DFT results

MoW3O8, nanosheet
functional: LAK
hole conductivity effective mass (directional harmonic mean): 0.793 mₑ